{"formula": "Ba2IrO4", "sg": "I4/mmm", "xc": "DFT-PBEsol", "density [g/cm3]": 8.42, "decomposition energy (negative if stable) [meV atom⁻¹]": 14, "electronic DOS g(EF) [per eV per atom]": 0.52}
{"formula": "ordered MgTe0.75S0.25", "sg": "Pmm2", "xc": "HSE06+D3", "calculated Eg^dir [eV]": 2.78, "calculated band gap in the presence of spin-orbit coupling [eV]": 2.59, "density [g/cm3]": 3.66, "decomposition energy (negative if stable) [meV atom⁻¹]": 105}
{"formula": "CuAu-ordered Ga2SbAs", "sg": "P-4m2", "xc": "HSE06+D3", "calculated Eg^dir [eV]": 0.77, "calculated band gap in the presence of spin-orbit coupling [eV]": 0.57, "density [g/cm3]": 5.63, "decomposition energy (negative if stable) [meV atom⁻¹]": 36, "experiment": "GaAs0.5Sb0.5 (alloy, F-43m): band gap 0.81 eV"}
{"formula": "SrY7Mo8F48", "sg": "P-1", "xc": "r2SCAN+U", "ΔHf [eV atom⁻¹]": -3.54}